Simulation summary

Task: estimate the r²SCAN result for a F interstitial defect in monoclinic hafnia (spin magnetic moments of 1 and 0 μB in charge states 0 and -1, respectively, metastable in charge state -1) (remark: the host also self-traps holes; such energies were too low in their lab check).
Answer: E$_{opt}$ (vertical), hole photoionization to the valence band from charge 0 2.71 eV

Q: What does HSE06 give for substitutional Sb on the N site in beta-silicon nitride (3-fold Si-coordinated N site, mean distance 1.74 Å, total magnetic moment 1 μB for q = -3 and 0 μB for q = -4) (remark: it has rearranged away from the named sites; one charge is never the lowest (negative U); an unsure charge correction; such energies were too low in their lab check)?
A: The vertical defect-to-conduction-band transition energy, initial charge -4 is 1.56 eV and the vertical PL energy, valence band hole captured by the defect at q = -4 is 4.21 eV.